| compound | system | method | remark | result |
|---|---|---|---|---|
| amorphous mixed oxide of indium, gallium and zinc in the atomic proportions 1:3:2 | Zn atom (bonded to 5 O; 2.56 Å from the defect) at interstitial H (charge -1; as a hydroxyl; nearest metals Ga at 2.5 Å, Zn at 2.5 Å, Zn at 2.6 Å, Ga at 2.7 Å and In at 2.9 Å) | HSE06 on r2SCAN geometries | such values missed their lab check; a learned potential made the glass; metals trap two of the electrons, and in HSE06 such forms are almost never as stable as charge +1; includes a lasting rearrangement of the glass | ⁶⁷Zn quadrupole coupling constant (C_Q) -16.8 MHz |
| MgZnO2 (Pmc21) with Sb on 6.25% of the Zn sites (1.3×10²¹ cm⁻³) | ordered alloy, periodic array of neutral dopants, at the undoped r2SCAN lattice, site symmetry m, no spin-orbit coupling | TASK on r2SCAN geometries | not checked against measurements; another form is close in energy, and other methods may prefer it; dopant states pin the Fermi level, so the carrier count is an estimate | mean energy of the lowest Sb p level in the conduction band (above the valence band edge) 5.05 eV; bottom of the lowest Sb p level in the conduction band (above the valence band edge) 4.79 eV; top of the lowest Sb p level in the conduction band (above the valence band edge) 5.44 eV; filling of the lowest Sb p level in the conduction band 0.0 %; share on Sb of the lowest Sb p level in the conduction band 44 % |
| amorphous Al₂O₃ film with W(110) top and bottom electrodes and 6.2 × 10¹⁴ cm⁻² of extra oxygen | O atom (bonded to 1 Si at 1.66 Å and 3 Al at 1.96 to 2.05 Å; bonded to the added Si; 3.2 Å into the amorphous Al2O3 from the electrode's outer plane) at Si on Al's site (3.1 Å into the amorphous Al2O3 from the electrode's outer plane) in a stack | PBEsol ΔSCF on r2SCAN geometries | atoms' shifts narrowly missed their lab check; one small model of the interface; the stack has a lower, rebuilt form; includes a wider rearrangement of the stack | O 1s core-level shift (CLS) referenced to the same atom in the defect-free cell 0.68 eV; initial-state O 1s binding energy shift relative to the same atom in the defect-free structure 0.72 eV; core-hole screening contribution to the O 1s shift with respect to the same atom in the absence of the defect -0.04 eV |
| PH₃ adsorbed on Si(111) with monolayer OH termination of the top Si atoms | coverage 0.87 × 10¹⁴ cm⁻², molecular state | r2SCAN+rVV10 | an idealized termination | net Bader charge of the adsorbate 0.05 e; shift in the local vacuum level above the surface upon adsorption -0.09 eV |
| (111) facet of CaF₂ | ligand transfer F* + AlCl(CH3)2 → CH3* + AlFCl(CH3), which hands CH3 to a top Ca atom (originally bonded to 7 F), cell area 1.52 nm² | ωB97M-V//r2SCAN+rVV10 | not checked against measurements | adsorption energy of the unreacted molecule (negative = exothermic) -1.74 eV; overall reaction energy, separated reactants to separated products 1.19 eV |
| corundum (alumina) | sulfur atom occupying an oxygen lattice site, defect charge +1, electron spin 1/2, point symmetry ~C2 | PBEsol on HSE06 geometries | this charge is never the stable one | combined contribution of all aluminum atoms to the net spin magnetisation 0.04 electrons; combined contribution of all oxygen atoms to the net spin magnetisation 0.42 electrons; combined contribution of all sulfur atoms to the net spin magnetisation 0.54 electrons |
| the gas-phase ion-pair formation e⁻ + InMe2(dmp) → InMe(dmp)⁺ + CH3⁻ + e⁻ | dmp: 3-dimethylaminopropyl | CCSD(T)//ωB97X-D3(BJ) | not checked against measurements | 0 K thermochemical threshold energy 7.69 eV |
| bare monoclinic HfO2(-111) | band of the rock of CH3 bonded to N (the higher in wavenumber of 2 such; one mode per cell) at the reacting site after the step SiMe3(NMe2) → SiMe3* + NMe2*, 1.3 nm² cell | r2SCAN+rVV10 | the product may have lower forms | contrib. of named motion to band 76 % |
| hexagonal lanthanum oxide | bismuth atom occupying a lanthanum lattice site, charge +1, spin 1/2, about C3v symmetry, nucleus: Bi with 4 O at 2.13 to 2.14 Å, part of the defect, 2.13 Å from the atom with the most spin | DD-PBE0 on HSE06 geometries | this charge is never the stable one; the isotropic part lacks core polarization | Fermi contact hyperfine coupling of ²⁰⁹Bi 16566 MHz; b for ²⁰⁹Bi (A∥ = a + 2b) 155 MHz |
| solid Mn(C5H5)(C3H4)(CO)2 (C3H4 has SMILES C=C=C) | molecular solid crystallizing in P21/c, primitive cell containing 8 formula units | rev-vdW-DF2 | - | average manganese–carbon bond length 2.046 Å; shortest intermolecular carbon–hydrogen contact distance 2.66 Å; shortest intermolecular oxygen–hydrogen contact distance 2.41 Å; smallest intermolecular H–H separation 2.20 Å; shortest intermolecular manganese–carbon contact distance 4.25 Å |
| rhombohedral bismuth selenide | silver atom occupying a bismuth lattice site | r2SCAN+rVV10 with HSE06 band edges | spin-orbit coupling matters here, and is left out; less sure for a partly filled d or f shell; this method missed its lab check | (-/2-) defect level above the top of the valence band 0.06 eV; (-/2-) defect level below the bottom of the conduction band 0.75 eV |
| freestanding (110)-oriented cubic fluorite CeO₂ (Fm-3m) film 8 cation layers thick | 2 NH₃ adsorbed on each surface per 42 Å² cell | LDA on r2SCAN+rVV10 geometries | not checked against measurements; sensitive to the arrangement of H | magnitude of the vacuum-level step across the film 0.01 eV |